{"compound": "cubic CaDyS2", "space_group": "Fd-3m", "method": "r²SCAN", "volume [Å3/atom]": 21.7}